Simulation summary

According to rev-vdW-DF2, TaSi$_{7}$C$_{4}$Ge$_{4}$ [P3m1] has a calculated band gap of 0.00 eV.
According to LDA, Na5AsF2 [P4/mmm] (at 12 GPa) has a calculated band gap of 0.00 eV.
According to LDA, Sn$_{3}$Cu [C2/m] has a calculated band gap of 0.00 eV.
According to GFN1-xTB (tight binding), SnSi$_{4}$C$_{5}$ [R3m] (under +2.25% shear between [1$\bar{1}$00] and [0001]) has a calculated band gap of 1.77 eV.
At the HSE level, RuHfN$_{2}$ [P4/mmm] shows a calculated band gap of 0.00 eV.
At the GGA-PBEsol level, a sheet of Fe$_{2}$S$_{2}$Se (remark: not the ground state) shows a calculated band gap of 0.00 eV.
At the LDA level, TiPbO$_{3}$ [Pm$\bar{3}$m] shows a calculated band gap of 1.54 eV.
According to RPBE, a sheet of GeBi$_{2}$S$_{2}$Te$_{2}$ (+1.5% in-plane biaxial strain) (remark: doubtful: so small a gap may close between the k-points) has a calculated band gap of 0.05 eV.